DFT results

| compound | case | theory | remark | electronic energy of the pre-reaction complex with respect to the separated reactants [kJ/mol] | TS electronic energy relative to free reactants (Hf-O bond breaking) [kJ/mol] | electronic energy of the product complex relative to the isolated reactants [kJ/mol] |
|---|---|---|---|---|---|---|
| hydrolytic cleavage of the hafnium–oxygen bond of the HfO2 model compound Hf(OH)3-OHf(OH)3 by H2O in an aqueous medium | hydrolytic cleavage in neat water with 6 additional explicit waters | ωB97M-V/SMD//B3LYP-D4 | this method missed its lab check; includes the metal's uptake of water; the metal may hold too few waters; forms with a further bridge, which can be much lower, were left out | -202.1 | -154.6 | -165.9 |